{"compound": "Nb5Ga4 intermetallic", "space_group": "No. 193", "system": "(11-20)-oriented surface", "method": "DFT (LDA)", "work function Φ [eV]": 4.4}
{"compound": "Cu9Au5", "space_group": "R-3m", "system": "(10-11) surface", "method": "DFT (r2SCAN)", "work function Φ [eV]": 4.7}